Crystal; Space group; System; Functional; Remark; Result
Sr4Ga2SiGeN2; Pm; -; r2SCAN; doubtful: the gap is so narrow that the bands may be inverted; effective mass of electrons 1.04 m_e
β-selenium(IV) oxide; -; Fe incorporated on the Se sublattice (site 1 of 2), Fe doping level: 25%; DD-r2SCANH; -; "calculated largest eigenvalue gap in the neighborhood of the Fermi level 2.959 eV; calculated occupied-unoccupied gap 2.959 eV; net spin magnetic moment per cell 4 μ_B; largest atomic spin magnetic moment 3.497 μ_B"
TiWB2; Pmc2_1, #26; -; MS-PBEl; -; near-Fermi-level density of states (DOS, window half-width ≈ 0.2 eV) 0.183 states/eV per atom
ordered Ta0.5Nb1.5CoSi2; C2, #5; -; r2SCAN; -; "near-Fermi-level density of states (DOS, window half-width ≈ 0.4 eV) 0.578 states/eV per atom; VRH shear modulus G 141.0 GPa; Young's modulus E in the Hill approximation 350.3 GPa; energy relative to the composition-weighted average of Nb2CoSi2 and Ta2CoSi2 in their Immm forms -0.826 meV atom⁻¹; Poisson's ratio (Hill) 0.242; speed of sound (longitudinal, polycrystalline) 7.111 km/s"
RuO2; P42/mnm; Co substituting for Ru, 25% Co; OFR2; -; near-Fermi-level density of states (DOS, window half-width ≈ 0.4 eV) 0.575 states/eV per atom
BaHBr2; P2/m, #10; -; r2SCAN; -; "lattice parameter a 5.457 Å; b lattice parameter 5.498 Å; length of lattice vector c 7.758 Å; ρ_calc 4.254 g/cm3; avg. NN distance rNN 2.575 Å; β (conventional cell) 90.62 degrees"
Ni2InBi; P-6m2, #187; Sn incorporated on the Bi sublattice (site 1 of 2), substituted fraction x = 1/9; PBEsol; -; near-Fermi-level density of states (DOS, window half-width ≈ 0.4 eV) 0.637 states/eV per atom
Pd4Au5; I4/mmm; (100) surface, 8.5 Å film; r2SCAN; -; surface energy σ 1.6 J m-2
ZnWO4; P21/c; -; PBEsol; -; calculated minimum direct energy gap 0.787 eV
Li2MgTiO4; I-4m2, #119; -; MACE-MPA-0 (machine-learned potential); -; formation energy from the elements -2.8 eV atom⁻¹
Pt6AuCu5; Immm; -; GAM; -; near-Fermi-level density of states (DOS, window half-width ≈ 0.4 eV) 0.958 states/eV per atom
Ti2WSi2; -; (101)-oriented film, approximately 11 Å thick, indexed in the ordered unit cell, with Hf on the outermost Ti sites; HSE06; -; calculated band-gap energy 0.0 eV